compound & symmetry & functional & result \\
\hline
Au8GeMg2 & Immm & r2SCAN & shortest Au–Ge distance 2.53 Å; shortest Mg–Au distance 2.79 Å; nearest-neighbour Au–Au distance 2.82 Å \\
Br3PS24 & R3m & r2SCAN+rVV10 & nearest-neighbour S–S distance 2.05 Å; shortest P–Br distance 2.25 Å \\